First-principles data

- clean Rh(111) surface, surface Rh atom (bonded to 9 Rh, and to S of the adsorbate; 0.1 Å above the adsorbate-free surface's top heavy atom; one of 3 alike) beside reacted COS (split into CO (on Rh) and S (on Rh)), coverage 1.01 per nm²: PBEsol ΔSCF on r2SCAN+rVV10 geometries (remark: its lab check passed, but had no case like this; other products may be lower) Rh 3d5/2 core-level binding energy relative to EF (calibrated against one experimental peak) 307.06 eV, Rh 3d5/2 BE shift from the substrate signal -0.16 eV